Simulation summary

With optB86b-vdW, we obtain for Ag3Ga (space group R-3m) a density of states within about 0.4 eV of the Fermi level of 0.329 states/eV per atom.